RPBE on rescaled r²SCAN geometries predicts that a freestanding nanowire (growth direction [010], diameter 1.02 nm) of titanium silicide TiSi in Pnma, No. 62 (Ti10Si10 per period, 20 atoms in total) has a max. site magnetic moment of 0.84 μ_B, a lowest signed atom-resolved magnetic moment (positive along the largest moment) of -0.70 μ_B and a Σμ_i over all atoms in the 20-atom cell of 0.07 μ_B.
PBEsol on rescaled r²SCAN geometries gives a freestanding nanowire (growth direction [100], diameter 0.46 nm) of Nb in Im-3m, No. 229 (3 atoms per unit cell) (remark: functionals differ widely on its moments) a max. site magnetic moment of 0.00 μ_B.
r²SCAN predicts that cleavage along a (111) plane doped with Cr at Ir sites in Ir in Fm-3m, No. 225 (1 Cr per 4 primitive in-plane unit cells (planar density 3.91 × 10¹⁴ cm⁻²), electrically neutral cell, fracture plane between layers initially 2.22 Å apart) (remark: r2SCAN probably overstates the clean faces' magnetism) has a largest site magnetic moment with the two halves pulled rigidly apart by 0.25 Å of 2.60 μ_B, a largest site magnetic moment with the two halves pulled rigidly apart by 0.45 Å of 2.70 μ_B, a largest site magnetic moment with the two halves pulled rigidly apart by 0.65 Å of 2.77 μ_B, a largest site magnetic moment with the two halves pulled rigidly apart by 0.9 Å of 2.81 μ_B, a largest site magnetic moment with the two halves pulled rigidly apart by 1.4 Å of 2.86 μ_B and a largest site magnetic moment with the two halves pulled rigidly apart by 2.2 Å of 2.87 μ_B.
r²SCAN predicts that a freestanding 3.01-nm-thick (111)-oriented thin film of intermetallic TiAl in P4/mmm, No. 123 (13 atomic layers thick, indices refer to the four-atom unit cell) (remark: magnetic here, unlike the bulk, perhaps spuriously; functionals differ widely on its moments) has a max. site magnetic moment of 1.11 μ_B, a lowest signed atom-resolved magnetic moment (positive along the largest moment) of -0.33 μ_B and a Σμ_i over all atoms in the 26-atom cell of 2.34 μ_B.
PBEsol predicts that cleavage along a (0001) plane doped with Pt at Co sites in Co in P63/mmc, No. 194 (1 Pt per 4 primitive in-plane unit cells (planar density 4.78 × 10¹⁴ cm⁻²), electrically neutral cell, fracture plane between layers initially 1.98 Å apart) has a largest site magnetic moment with the two halves pulled rigidly apart by 2.2 Å of 1.76 μ_B and a largest magnetic moment on any atom after complete rigid separation of 1.76 μ_B.
r²SCAN gives cleavage along a (0001) plane doped with Pb at Ru sites in Ru in P63/mmc, No. 194 (1 Pb per 4 primitive in-plane unit cells (planar density 3.95 × 10¹⁴ cm⁻²), electrically neutral cell, fracture plane between layers initially 2.13 Å apart) (remark: r2SCAN probably overstates the clean faces' magnetism) a largest magnetic moment on any atom after complete rigid separation of 0.72 μ_B.
PBEsol on rescaled r²SCAN geometries gives a freestanding nanowire (growth direction [2-1-10], diameter 0.97 nm) of vanadium silicide VSi2 in P6222, No. 180 (V9Si18 per period, 27 atoms in total) (remark: partly reconstructed from the ideal cut) a max. site magnetic moment of 0.96 μ_B, a lowest signed atom-resolved magnetic moment (positive along the largest moment) of -0.01 μ_B and a Σμ_i over all atoms in the 27-atom cell of 2.26 μ_B.
r²SCAN gives a free-standing 0.68 nm thick (112) film of NbAs in I41md (6 atomic layers, unlike faces with the top one Nb-terminated, with 3.2 Cl atoms/nm² adsorbed in an ordered layer on the top face) (remark: magnetic here, unlike the bulk, perhaps spuriously; functionals differ widely on its moments) a max. site magnetic moment of 0.78 μ_B, a lowest signed atom-resolved magnetic moment (positive along the largest moment) of -0.03 μ_B and a Σμ_i over all atoms in the 13-atom cell of 2.41 μ_B.
r²SCAN gives cleavage through a sheet of interstitial H in the (111) plane of C in Fd-3m (9.12 H per nm² or 1 per 2 primitive cells of the plane, neutral cell, cut between atomic planes 1.54 Å apart) (remark: the guests' form in the crystal is probably only metastable) a largest site magnetic moment with the two halves pulled rigidly apart by 2.2 Å of 0.54 μ_B and a largest magnetic moment on any atom after complete rigid separation of 0.55 μ_B.
r²SCAN gives cleavage on the (100) plane of AlP in F-43m (cut between atomic planes 1.37 Å apart, with Al outermost on one side and P on the other) a largest site magnetic moment with the two halves pulled rigidly apart by 1.9 Å of 0.14 μ_B, a largest site magnetic moment with the two halves pulled rigidly apart by 2.6 Å of 0.20 μ_B and a largest site magnetic moment with the two halves pulled rigidly apart by 3.6 Å of 0.22 μ_B.